| formula | method | remark | result |
|---|---|---|---|
| amorphous Fe72P23Si5 | r2SCAN | a learned potential made the glass | density 6.876 g/cm³; mean coordination 11.9; mean bond length 2.545 Å; formation energy -0.154 eV/atom |
| amorphous In0.38Ga0.33Zn0.29O1.355 | r2SCAN+rVV10 | a learned potential made the glass | density 6.043 g/cm³; Young's modulus 108 GPa; mean coordination of the cations 4.91; mean bond length 2.037 Å; formation energy -1.80 eV/atom |
| amorphous Si0.65Al0.35OxNy (N/(N+O) = 0.48) | r2SCAN+rVV10 | a learned potential made the glass | density 2.937 g/cm³; Young's modulus 175 GPa; mean coordination of the cations 4.08; mean bond length 1.748 Å; formation energy -2.07 eV/atom |
| amorphous Hf37Ta31Al25Zr7 oxide | r2SCAN+rVV10 | a learned potential made the glass | density 7.265 g/cm³; Young's modulus 123 GPa; mean coordination of the cations 5.67; mean bond length 2.002 Å; formation energy -3.35 eV/atom |